Calculated properties

| crystal | space group | case | theory | remark | surface energy σ [J m⁻²] |
|---|---|---|---|---|---|
| FePt | C2/m | (100) surface, 13.0 Å film | MEAM (force field) | - | 2.34 |
| SrAu3Sn3 | Pmmn | (001) slab, 9.5 Å slab | DFT-HSE06 | doubtful: it includes the strain energy of another functional's geometry | 0.50 |
| Au6GeBi2 | P-3m1 | (0001) surface, 11.6 Å film | DFT-r2SCAN | doubtful: it includes the strain energy of another functional's geometry | 0.64 |
| Ba2Pt6GaAs | R-3m | (11-20) slab, 13.4 Å slab | BEEF-vdW | doubtful: it includes the strain energy of another functional's geometry | 0.85 |
| Zr2Ni2In | Cmmm | (110) slab, 7.5 Å slab | DFT (LDA) | doubtful: it includes the strain energy of another functional's geometry | 2.15 |
| Pt2SnBi | P-6m2 | (11-20) surface, 4.2 Å film | r²SCAN-L | doubtful: it includes the strain energy of another functional's geometry | 0.49 |
| ordered Ba0.5Ca0.5Au | P4/mmm | (110) slab, 8.0 Å slab | AM05 | doubtful: it includes the strain energy of another functional's geometry | 0.71 |
| stannite CuZn2InS4 | - | (100) slab, 8.1 Å slab | MACE-MPA-0 (machine-learned potential) | - | 0.90 |
| AgCu3Al2 | P3m1 | (11-20) slab, 6.9 Å slab | DFT-HSE06 | doubtful: it includes the strain energy of another functional's geometry | 1.07 |
| Mg2Zn2Se3Te | Cm | (010) surface, 4.2 Å film | DFT-PBEsol | - | 0.35 |
| La6In2Sb | P-62m | (10-10) slab, 7.5 Å slab | DFT-PBEsol | - | 0.96 |
| TlCdBr3 | Pnma | (001) slab, 22.8 Å slab | WC | doubtful: it includes the strain energy of another functional's geometry | 0.12 |
| ScAg2Zn | P4mm | (110) slab, 9.4 Å slab | DFT-HSE06 | doubtful: it includes the strain energy of another functional's geometry | 0.99 |
| TaAu5 | C2/m | (100) slab, 11.9 Å slab | SCAN+rVV10 | doubtful: it includes the strain energy of another functional's geometry | 1.25 |
| BaSr2Pd2 | Cmc21 | (100) slab, 6.7 Å slab | DFT-r2SCAN | - | 0.61 |
| La3Bi2S | P-3m1 | (11-20) slab, 6.7 Å slab | MACE-MPA-0 (machine-learned potential) | - | 0.75 |
| Co4InO8 | F-43m | (001) slab, 12.2 Å slab | DFT-PBEsol | doubtful | 0.78 |
| V5Mo7 | C2/m | (100) slab, 6.5 Å slab | PET-OMAD-S (machine-learned potential) | - | 2.97 |
| IrCo2Ni | P-6m2 | (11-20) slab, 3.9 Å slab | PET-OMat-S (machine-learned potential) | - | 2.51 |
| IrCo4 | I4/m | (101) slab, 8.9 Å slab | PET-OMat-S (machine-learned potential) | - | 2.47 |
| AgCd2AlSe4 | I-42m | (100) slab, 9.0 Å slab | DFT-PBEsol | - | 0.57 |
| CsCl-type OsAl | - | (110) slab, 8.5 Å slab | DFT (LDA) | - | 2.77 |
| pyrite-type GeN2 | - | (110) slab, 9.9 Å slab | DFT-r2SCAN | - | 2.71 |
| TaW2 | C2/m | (001) surface, 6.1 Å film | EAM (force field) | - | 2.67 |